{"formula": "pentatitanium trisilicide (Ti5Si3)", "sg": "P6_3/mcm", "case": "silicon on the titanium site, Ti site, Wyckoff position 6g", "xc": "r²SCAN", "ΔV_rel, 192-site supercell [Å³]": -3.4, "d_min(defect–Si) [Å]": 2.56, "Si defect-atom offset from the site center, Δr [Å]": 0.12}